First-principles data

Within TASK, V_O near the interface of m-HfO2 (001) over amorphous SiO2 (at a depth of 0.2 Å in monoclinic HfO2 from interface 1) (remark: one site in one model; the same calculation in HSE06 missed its lab check) is found to have a 0/-1 transition energy with respect to the valence-band top of monoclinic HfO2 of 4.92 eV.